First-principles data

Na₂SrSe₂ (space group P3̄m1), +1% biaxial strain in the (11-20) plane
functional: DFT (PBEsol)
mean electron mass: 0.21 m_e

In₂GaAlSb₄ (space group Amm2)
functional: r2SCAN meta-GGA
remark: doubtful: the gap is so narrow that the bands may be inverted
mean electron mass: 0.02 m_e

CO₂ (space group Pbcn), at 4.5 GPa
functional: DFT-LDA
mean electron mass: 1.54 m_e

Cs₄F₃Br (space group Pmmm)
functional: HSE06 hybrid DFT
mean electron mass: 0.43 m_e